Calculated properties

- TiTe<sub>2</sub>S [P2<sub>1</sub>/m]: HSE06+D3(BJ) density of states within about 0.2 eV of the Fermi energy 0.166 states/eV per atom
- Y<sub>2</sub>AgGe [Amm2], cell parameters taken from Y<sub>2</sub>AgSi: HSE03 density of states within about 0.2 eV of the Fermi energy 0.531 states/eV per atom, mean Fermi velocity ⟨v<sub>F</sub>⟩ 3.167 10⁵ m/s
- Fe<sub>2</sub>CoPtNi<sub>2</sub> [P4mm]: DFT (PBEsol) density of states within about 0.2 eV of the Fermi energy 0.972 states/eV per atom, spin polarisation near the Fermi level -59.02 %, VRH shear modulus G 91.39 GPa, Young's modulus (Voigt–Reuss–Hill average) 241.6 GPa, C11 401.8 GPa, C12 111.6 GPa
- Ca2MoInN [P4/mmm]: optB86b-vdW density of states within about 0.2 eV of the Fermi energy 0.906 states/eV per atom, spin polarisation near the Fermi level -41.88 %, largest local magnetic moment (spin contribution) 0.755 μB
- Hf<sub>2</sub>Pd<sub>2</sub>LiAg [Amm2]: HSE06 hybrid DFT density of states within about 0.2 eV of the Fermi energy 0.272 states/eV per atom, VRH shear modulus G 55.36 GPa, Young's modulus (Voigt–Reuss–Hill average) 144.2 GPa, ν (Hill average) 0.302, polycrystalline P-wave velocity 4.222 km/s, polycrystalline transverse sound velocity 2.248 km/s
- Zr<sub>3</sub>Cu<sub>4</sub>Si<sub>2</sub> [P-62m]: HISS density of states within about 0.2 eV of the Fermi energy 0.286 states/eV per atom
- ScZrAl [P4/nmm]: DFT (PBEsol) density of states within about 0.2 eV of the Fermi energy 0.783 states/eV per atom, VRH shear modulus G 46.57 GPa, Young's modulus (Voigt–Reuss–Hill average) 118.6 GPa, C11 144.6 GPa, C12 38.98 GPa, C13 74.24 GPa
- V<sub>5</sub>Ir [Cmmm]: WC density of states within about 0.2 eV of the Fermi energy 0.788 states/eV per atom